Computed values

* amorphous In-Ga-Zn oxide (In:Ga:Zn = 5:1:6), O atom (bonded to 4 Zn at 1.91 to 2.11 Å), defect-free, quenched sample 4: LAK on r2SCAN geometries (remark: such values missed their lab check; a learned potential made the glass) oxygen-17 quadrupolar coupling C_Q -1.84 MHz
* a-InGaZnO<sub>4</sub> (low density, 4.75 g/cc), O atom (bonded to 2 In and 1 Ga at 1.86 to 2.13 Å), defect-free, quenched sample 8: HSE06 on r2SCAN geometries (remark: such values missed their lab check; a learned potential made the glass) oxygen-17 quadrupolar coupling C_Q 5.12 MHz
* amorphous In-Zn oxide (In:Zn = 2:1), O atom (bonded to 4 In; 3.41 Å from the defect) at interstitial H (charge -1; as H on metal; nearest metals In at 1.9 Å, In at 2.1 Å, In at 3.6 Å, In at 3.7 Å and In at 3.8 Å): r2SCAN (remark: such values missed their lab check; a learned potential made the glass; usually not the lowest form at this charge) oxygen-17 quadrupolar coupling C_Q 2.39 MHz, η (EFG) 0.57
* amorphous In-Ga-Zn oxide (In:Ga:Zn = 4:1:1), O atom (bonded to 3 In and 1 Zn; 2.96 Å from the defect) at interstitial H (charge -1; as H on metal; nearest metals Zn at 1.8 Å, In at 1.8 Å, In at 2.8 Å, Ga at 2.9 Å and In at 3.0 Å): HSE06 on r2SCAN geometries (remark: such values missed their lab check; a learned potential made the glass; usually not the lowest form at this charge) oxygen-17 quadrupolar coupling C_Q -2.81 MHz
* amorphous oxide of In and Ga in the atomic ratio 3:1, O atom (bonded to 3 In and 1 Ga at 1.87 to 2.24 Å), defect-free, quenched sample 2: HSE06 on r2SCAN geometries (remark: such values missed their lab check; a learned potential made the glass) oxygen-17 quadrupolar coupling C_Q -2.62 MHz
* amorphous Ga-Zn oxide (Ga:Zn = 5:1), O atom (bonded to 2 Ga; 3.23 Å from the defect) at an O vacancy holding one H (charge +1; as H on metal; the missing O was bonded to 3 Ga; nearest metals Ga at 1.7 Å, Ga at 1.8 Å, Ga at 2.2 Å, Ga at 3.5 Å and Ga at 3.5 Å): LAK on r2SCAN geometries (remark: such values missed their lab check; a learned potential made the glass) oxygen-17 quadrupolar coupling C_Q -4.94 MHz
* a-InGaZnO (In:Ga:Zn = 3:1:1), O atom (bonded to 4 In; 2.63 Å from the defect) at interstitial H (charge +1; as a hydroxyl; nearest metals Ga at 2.5 Å, Zn at 2.6 Å, In at 2.7 Å, In at 2.9 Å and In at 3.1 Å): LAK on r2SCAN geometries (remark: such values missed their lab check; a learned potential made the glass) oxygen-17 quadrupolar coupling C_Q 1.80 MHz
* amorphous oxide of Ga and Zn in the atomic ratio 1:5, O atom (bonded to 1 Ga and 3 Zn; 2.87 Å from the defect) at an O vacancy holding two H (charge 0; as two H on metals; the missing O was bonded to 2 Ga and 1 Zn; nearest metals Ga at 1.7 Å, Zn at 1.9 Å, Ga at 2.9 Å, Zn at 3.4 Å and Zn at 3.6 Å): HSE06 on r2SCAN geometries (remark: such values missed their lab check; a learned potential made the glass; includes a lasting rearrangement of the glass) oxygen-17 quadrupolar coupling C_Q 1.73 MHz